Crystal; Space group; Case; Method; Result
La2NI2Cl; C2/m; -; r2SCAN+rVV10; volume 30.2 Å^3/atom
Mn2NbSe6; C2/m; neutral vacancy on the Mn sublattice, Mn-rich regime; r2SCAN+rVV10; E_f 3.14 eV
ordered AgGaTe1.5Se0.5 (110) surface; C2; Te-terminated, with Ga, Te and Ga beneath, from the bulk band edges; HSE06; ionization potential (IP) 5.49 eV
Ga3AlP4; I-42m; (102) surface, ending in Ga3AlP4 over Ga3AlP4; r2SCAN; E_surf 0.95 J m-2
TiPtAl (10-12) surface; P63/mmc; PtAl-terminated, with 2 Ti beneath; r2SCAN; scalar surface stress ½ Tr f (positive if tensile) 1.8 N/m
Ba3Al2P4; Pnma; (001) surface, ending in P over 2 Al; r2SCAN+rVV10; computed band gap at the surface 1.56 eV
Na2Ca3Si6O16; P-1; F substitutional on O, Wyckoff position 2i (0.12, 0.74, 0.86), at the chemical potential limit that most favours the defect; r2SCAN with HSE06 band edges; "energy of formation for net charge +1 with the electron chemical potential at the VBM -2.61 eV; energy of formation for net charge 0 with the electron chemical potential at the VBM 2.19 eV; energy of formation for net charge -1 with the electron chemical potential at the VBM 5.85 eV"
2H-tungsten disulphide; -; Ni substitutional on W; r2SCAN+rVV10 with HSE06 band edges; "number of unpaired electrons per defect of charge +1 1; number of unpaired electrons per defect of charge 0 0.00; number of unpaired electrons per defect of charge -1 1; number of unpaired electrons per defect of charge -2 0.00"